Calculations on NV⁻ in 3C-SiC with side Ge+Ge+Ge at (−2, −2, +2)% strain with ΔSCF r2SCAN with Berry-phase dipoles yield a Stark dipole (z component) of 0.137 D.
With ΔSCF r2SCAN with Berry-phase dipoles, we obtain for the diamond NV⁻ center under an applied strain of (−0.8, −0.8, −0.4)% a Stark dipole (z component) of 2.32 D.
Calculations on OV (q = 0) in 3C-SiC with strain components (+0.4%, +0.4%, 0%) with r2SCAN yield a Stark dipole (z component) of -1.59 D.